crystal	symmetry	system	method	remark	result
polar orthorhombic (Pca21) HfO2 with Y on 6.25% of the cation sites and compensating vacancies on 1.56% of the O sites	-	(111) film at +3% biaxial strain, one quasi-random Hf30Y2O63 cell, uniform polarization reversal with oxygen crossing the cation planes, through Pbcm	r2SCAN+rVV10	-	average relative displacement of anions and cations on polarization reversal 0.804 Å; effective charge per anion over the polarisation reversal path -2.03 e
Al8SbAs7	F-43m	Mn dopant on an Al site (MnAl), ordered-alloy host, Wyckoff position 16e, coordinated by 3 As and 1 Sb (mean bond length 2.49 Å), growth limit most favourable to the defect, Δμ(Mn) = -0.43 eV, Δμ(Al) = -0.36 eV vs. the elemental phases	r2SCAN with HSE06 band edges	not checked against measurements	energy of formation for net charge 0 with the electron chemical potential at the VBM 1.08 eV; energy of formation for net charge -1 with the electron chemical potential at the VBM 1.92 eV; defect formation energy E^f for a mid-gap Fermi level 1.08 eV
zircon (ZrSiO4)	-	F dopant on an O site neighboring a P dopant on a Si site (FO–PSi), charge +1, spin 1/2, about Cs symmetry, nucleus: F with 2 Zr at 2.09 to 2.23 Å and 1 O at 2.40 Å, part of the defect, 2.65 Å from the atom with the most spin	HSE	this charge is never the stable one; in a test radical the isotropic part was over 25% off the all-electron value	a_iso(¹⁹F) -0.19 MHz; ¹⁹F dipolar hyperfine coupling T (A∥ = A_iso + 2T) 2.28 MHz
amorphous phase of MgAl2O4	-	one Ne atom, static geometry at the minimum-energy site of one simulation cell, centre 2.46 Å from the closest atom of the guest-free glass, closest contact Ne···O = 2.58 Å	r2SCAN+rVV10	a learned potential made the glass	q_Bader(Ne) -0.06 e; greatest distance moved by any atom of the glass 0.15 Å; strain energy E_strain of the host glass 0.05 eV
Rh	Fm-3m	in tension along [211], other stresses relaxed	r²SCAN	run without spin, though a magnetic state lies lower at the highest stress; past the first instability in r2SCAN	length of the most stretched Rh–Rh bond at 10% tensile strain 2.878 Å; length of the most stretched Rh–Rh bond at 12.5% tensile strain 2.927 Å; length of the most stretched Rh–Rh bond at 15% tensile strain 2.977 Å; length of the most stretched Rh–Rh bond at 17.5% tensile strain 3.027 Å
the aqueous cleavage of the Si-O bond of Si(CH2OH)(OH)2-OSiH3 (a cluster model of a low-k film or a silane's monolayer) by HF with H3O⁺	-	3 further explicit waters, etchant at 1 mol/L, its parts already together, associative path	PBE0-D3(BJ)/SMD//B3LYP-D4	this method missed its lab check; the change with temperature is unreliable	log10 k (Eyring, per bond, k in s⁻¹, 80 °C, 1 M preassociated etchant) 4.2
hexagonal La2O3	P-3m1	Co on La's site, charge +1, spin 5/2, about C3v symmetry, nucleus: La with 7 O at 2.34 to 2.82 Å, 5.34 Å from the atom with the most spin	HSE	hardly checked against measurements for such a metal; the isotropic part lacks core polarization	lanthanum-139 principal hyperfine constant closest to zero -0.25 MHz; lanthanum-139 principal hyperfine constant A2 (second largest in magnitude) -0.65 MHz; lanthanum-139 principal hyperfine constant Azz (largest in magnitude) -0.65 MHz
La-substituted polar orthorhombic ZrO2 with La on 6.25% of cation sites and 1.56% of the O sites vacant to compensate it	-	(001) epitaxial film, biaxial strain of 0%, alloy modelled by one Zr30La2O63 SQS, spatially uniform switching where the spacer layers turn polar and the polar layers turn into spacers	r2SCAN+rVV10	-	average relative displacement of anions and cations on polarization reversal 0.423 Å; effective charge per anion over the polarisation reversal path -1.97 e
w-AlN	-	Mg dopant on an Al site neighboring an Al vacancy (MgAl–VAl), charge -1, spin 3/2, about Cs symmetry, nucleus: Mg with 4 N at 2.00 to 2.03 Å, part of the defect, 2.02 Å from the atom with the most spin	DD-PBE0 on HSE06 geometries	the isotropic part lacks core polarization	²⁵Mg isotropic hyperfine coupling constant 0.96 MHz; anisotropic ²⁵Mg hyperfine coupling constant b (A∥ = a + 2b) -0.15 MHz
IrH(CO)4* → Ir(CO)4* + H* on Ir(111) precovered with 7.8 O/nm²	-	supercell area of 1.03 nm²	rev-vdW-DF2	the layer rearranges into a higher form than its reference, and a lower one may exist	breaking Ir-H bond distance at the TS 2.26 Å; modulus of the imaginary harmonic frequency of the transition structure on a rigid slab 112 cm-1; net atomic Bader charges summed over the adsorbate in the transition state 0.05 e; ZPE(TS) − ZPE(reactant state) -0.03 eV
H3O⁺-assisted cleavage of the Si-Si bond in the silicon model cluster SiH(OH)2-SiH3 by HF in water	-	with 3 extra waters treated explicitly, 1 mol L⁻¹ preassembled etchant, via an associative path other than the lowest path identified	DLPNO-CCSD(T)/CBS//B3LYP-D4 plus ωB97M-V/SMD solvation	this method missed its lab check	free energy of activation ΔG_act (25 °C, max. rise from reactants or any prior minimum) 108.2 kJ/mol
SiCl4 adsorbed on Br-precovered (7.4 nm⁻²) Si-terminated Mo3Si(110)	-	supercell area of 1.35 nm²	rev-vdW-DF2	-	r(Cl–Si) within the adsorbate 2.04 Å
hydroxylated α-cristobalite SiO2(101) with 4.9 single silanols per nm²	-	reaction O-Sb(NMe2)2* + H2O → O-Sb(NMe2)(OH)* + HNMe2 (co-reactant's ligand exchange; following O-H* + Sb(NMe2)3 → O-Sb(NMe2)2* + HNMe2; the grafted Sb is bonded to one O of the surface), 1.63 nm² supercell	r2SCAN+rVV10	-	ZPE shift of the initial-state adsorption energy (before reaction) 0.11 eV
α-BeO	-	F dopant on an O site (FO), spin-polarized, total moment 0 μB at charge state -1 and 1 μB at charge state -2	HSE06 + one-dimensional multiphonon theory	one charge is never the lowest (negative U); such values missed their lab check badly, and real capture can be far faster	direct multiphonon-emission cross section for conduction-band electron capture at room temperature, q = -1 3.9e-24 cm²; direct multiphonon-emission cross section for conduction-band electron capture at 450 K, q = -1 2.6e-22 cm²; nonradiative electron capture coefficient at room temperature, direct multiphonon emission, for a center initially in charge state -1 6e-17 cm³/s; Ea of the electron capture cross section around 300 K, defect initially in charge state -1 0.28 eV
the reaction Mo((CH3)3CN)2(N(CH3)2)2* → Mo((CH3)3CN)2(CH3NCH2)(N(CH3)2)* + H* on Mo(321) precovered with 5.4 CH3 per nm²	-	1.67 nm² cell	r2SCAN+rVV10//rev-vdW-DF2	the same calculation in rev-vdW-DF2 missed its lab check on clean surfaces' barriers; the barrier may be far too high, as the path may not begin at the reactant's lowest pose; the layer rearranges into a higher form than its reference, and a lower one may exist; the search may have missed a lower arrangement of the layer	transition-state energy referenced to the vapour-phase reactant -1.19 eV
O at an interstitial site in a-InGaZnO4	-	site whose relaxed q = 0 state is a peroxy group, bonds in Å: first O to Ga 1.88 and Zn 2.07, second O to Zn 2.00 and 2.22	r²SCAN	a learned potential made the glass; not checked against measurements, and a related check on crystals missed; one site in one model; includes a lasting rearrangement of the glass	(0/2−) transition level above the valence band 0.43 eV